Calculated properties

gaseous CH2=C=O (name: ketene) was studied in r2SCAN-D4//ωB97X-D3(BJ), where its ionization energy (adiabatic) equals 9.46 eV.